DFT results

rev-vdW-DF2 on r2SCAN+rVV10 geometries predicts that one Cr atom on free-standing monolayer 1H-MoSe2 with two Se vacancies, one in each face and as close as they can be (remark: the same calculation in r2SCAN+rVV10 missed its lab check) has a binding energy (at its deepest site, against the free atom, positive if bound) of 2.53 eV, an energy relative to the free atom (at the transition state for passing through) of -1.03 eV, an energy relative to an adatom on the pristine sheet (at its deepest site) of -1.39 eV and an energy relative to an adatom on the pristine sheet (at the transition state for passing through) of 0.11 eV.

HSE06+rVV10 on r2SCAN+rVV10 geometries gives 1T-TiS$_{2}$ monolayer, free-standing, with one top-side S point vacancy and one Ni atom (remark: the same calculation in r2SCAN+rVV10 missed its lab check) a binding energy (at its deepest site, against the free atom, positive if bound) of 3.50 eV, an energy relative to the free atom (at the transition state for passing through) of -1.79 eV, an energy relative to an adatom on the pristine sheet (at its deepest site) of 0.03 eV and an energy relative to an adatom on the pristine sheet (at the transition state for passing through) of 1.74 eV.

RPBE on r2SCAN+rVV10 geometries predicts that Pt adatom on a free-standing GaSe monolayer containing a single top-layer Se vacancy (remark: the same calculation in r2SCAN+rVV10 missed its lab check) has a binding energy (at its deepest site, against the free atom, positive if bound) of 6.13 eV.

RPBE on r2SCAN+rVV10 geometries predicts that isolated Mn atom on a suspended pristine 1T-TiS$_{2}$ monolayer (remark: the same calculation in r2SCAN+rVV10 missed its lab check) has a binding energy (at its deepest site, against the free atom, positive if bound) of 3.02 eV and an energy relative to the free atom (at the transition state for passing through) of -1.00 eV.

rev-vdW-DF2 on r2SCAN+rVV10 geometries predicts that one Mo atom on free-standing monolayer 1H-MoSe2 with a vacancy of one Mo and all its six Se neighbours (remark: the same calculation in r2SCAN+rVV10 missed its lab check; the empty opening is metastable) has a binding energy (at its deepest site, against the free atom, positive if bound) of 7.46 eV, an energy relative to the free atom (at the transition state for passing through) of -6.79 eV, an energy relative to an adatom on the pristine sheet (at its deepest site) of -6.35 eV and an energy relative to an adatom on the pristine sheet (at the transition state for passing through) of -5.68 eV.

RPBE on r2SCAN+rVV10 geometries predicts that Sb adatom on free-standing graphene with a divacancy (remark: the same calculation in r2SCAN+rVV10 missed its lab check) has a binding energy (at its deepest site, against the free atom, positive if bound) of 2.81 eV, an energy relative to the free atom (at the transition state for passing through) of -1.63 eV, an energy relative to an adatom on the pristine sheet (at its deepest site) of -2.89 eV and an energy relative to an adatom on the pristine sheet (at the transition state for passing through) of -1.71 eV.

rev-vdW-DF2 on r2SCAN+rVV10 geometries gives a single N atom interacting with a perfect free-standing monolayer of 1H-MoS$_{2}$ (remark: barely checked against measurements; a lower state that displaces an atom of the sheet isn't counted) a binding energy (at its deepest site, against the free atom, positive if bound) of 1.44 eV and an energy relative to ½ N2 (at its deepest site) of 3.67 eV.

r2SCAN+rVV10 predicts that one Pb atom on free-standing monolayer 1H-MoS2 with a vacancy of one Mo and three of its S neighbours (cut from the upper face) (remark: this method missed its lab check) has a binding energy (at its deepest site, against the free atom, positive if bound) of 3.30 eV, an energy relative to the free atom (at the transition state for passing through) of -1.53 eV, an energy relative to bulk Pb (at its deepest site) of -0.20 eV, an energy relative to bulk Pb (at the transition state for passing through) of 1.57 eV, an energy relative to an adatom on the pristine sheet (at its deepest site) of -2.19 eV and an energy relative to an adatom on the pristine sheet (at the transition state for passing through) of -0.41 eV.